DFT results

SnGe<sub>2</sub>O<sub>6</sub> [C2/c, no. 15] by r²SCAN => average self-force constant of Sn 419 N/m, average self-force constant of Ge 595 N/m, average self-force constant of O 291 N/m
Heusler Ru2TiSn [Fm-3m] by r²SCAN => average self-force constant of Ru 220 N/m, average self-force constant of Ti 158 N/m, average self-force constant of Sn 235 N/m
CuVO3F [P-1] by r²SCAN => average self-force constant of Cu 207 N/m, average self-force constant of V 553 N/m, average self-force constant of O 252 N/m, average self-force constant of F 114 N/m
AgGeSbO<sub>5</sub> [C2/c, no. 15] by r²SCAN => average self-force constant of Ag 73 N/m, average self-force constant of Ge 547 N/m, average self-force constant of Sb 567 N/m, average self-force constant of O 253 N/m
UH4C8O6 [P-1] by r2SCAN+rVV10 => average self-force constant of U 773 N/m, average self-force constant of H 231 N/m, average self-force constant of C 801 N/m, average self-force constant of O 354 N/m
Nb<sub>3</sub>B<sub>2</sub> [P4/mbm, no. 127] by r²SCAN => average self-force constant of Nb 293 N/m, average self-force constant of B 178 N/m
SmBi2O4Br [P4/mmm] by r²SCAN => average self-force constant of Sm 197 N/m, average self-force constant of Bi 205 N/m, average self-force constant of O 149 N/m, average self-force constant of Br 33 N/m
Li<sub>3</sub>AlN<sub>2</sub> (lithium aluminum nitride) [Ia-3, no. 206] by r²SCAN => average self-force constant of Li 98 N/m, average self-force constant of Al 344 N/m, average self-force constant of N 240 N/m
MoZrScO<sub>6</sub> [P4<sub>2</sub>nm, no. 102] by r2SCAN+U => average self-force constant of Sc 222 N/m, average self-force constant of Zr 302 N/m, average self-force constant of Mo 453 N/m, average self-force constant of O 200 N/m
ZnBa<sub>2</sub>S<sub>3</sub> [Pnma, no. 62] by r2SCAN+rVV10 => average self-force constant of Ba 76 N/m, average self-force constant of Zn 98 N/m, average self-force constant of S 91 N/m
C<sub>8</sub>H<sub>4</sub>KNO<sub>2</sub> (potassium phthalimide) [P2<sub>1</sub>/c, no. 14] by r2SCAN+rVV10 => average self-force constant of K 42 N/m, average self-force constant of C 795 N/m, average self-force constant of O 435 N/m, average self-force constant of N 536 N/m, average self-force constant of H 226 N/m
RhSbO<sub>4</sub> [P2<sub>1</sub>/c, no. 14] by r²SCAN => average self-force constant of Rh 503 N/m, average self-force constant of Sb 536 N/m, average self-force constant of O 266 N/m
InPdTh [P-62m, no. 189] by r²SCAN => average self-force constant of Th 104 N/m, average self-force constant of Pd 75 N/m, average self-force constant of In 106 N/m
VCa<sub>6</sub>N<sub>5</sub> [P6<sub>3</sub>/mcm, no. 193] by r²SCAN => average self-force constant of Ca 118 N/m, average self-force constant of V 491 N/m, average self-force constant of N 162 N/m
MgBeSi2As4 [I-4] by r²SCAN => average self-force constant of Mg 122 N/m, average self-force constant of Be 98 N/m, average self-force constant of Si 208 N/m, average self-force constant of As 175 N/m
CuAsSe [Pbcn, no. 60] by r²SCAN => average self-force constant of Cu 76 N/m, average self-force constant of As 151 N/m, average self-force constant of Se 134 N/m
Cr<sub>2</sub>Se<sub>3</sub>S [P3m1, no. 156] by r2SCAN+rVV10 => average self-force constant of Cr 223 N/m, average self-force constant of Se 136 N/m, average self-force constant of S 147 N/m
HfTiO4 [P2/c] by r²SCAN => average self-force constant of Hf 304 N/m, average self-force constant of Ti 391 N/m, average self-force constant of O 233 N/m
Ca<sub>2</sub>GeS<sub>4</sub> [Pnma, no. 62] by r2SCAN+rVV10 => average self-force constant of Ca 88 N/m, average self-force constant of Ge 268 N/m, average self-force constant of S 126 N/m
Lu<sub>2</sub>CuS<sub>2</sub>O<sub>14</sub>Te<sub>2</sub> [P-1, no. 2] by r²SCAN => average self-force constant of Lu 234 N/m, average self-force constant of Cu 214 N/m, average self-force constant of Te 464 N/m, average self-force constant of S 1232 N/m, average self-force constant of O 306 N/m
Pd<sub>2</sub>MnZn<sub>2</sub>O<sub>8</sub> [C2/m, no. 12] by r²SCAN => average self-force constant of Zn 134 N/m, average self-force constant of Mn 418 N/m, average self-force constant of Pd 610 N/m, average self-force constant of O 232 N/m
Li2MgGeO4 [Pmn21] by r²SCAN => average self-force constant of Li 83 N/m, average self-force constant of Mg 211 N/m, average self-force constant of Ge 602 N/m, average self-force constant of O 248 N/m
GaScAg<sub>2</sub>S<sub>4</sub> [I-4, no. 82] by r²SCAN => average self-force constant of Ag 43 N/m, average self-force constant of Sc 175 N/m, average self-force constant of Ga 175 N/m, average self-force constant of S 134 N/m
Mo<sub>2</sub>BC (molybdenum borocarbide) [Cmcm, no. 63] by r²SCAN => average self-force constant of Mo 266 N/m, average self-force constant of B 226 N/m, average self-force constant of C 244 N/m